La<sub>2</sub>Se<sub>3</sub> in P2<sub>1</sub>/m, #11, (001) surface plane, 8.4 Å film by DFT-PBEsol -> surface formation energy 0.87 J m⁻²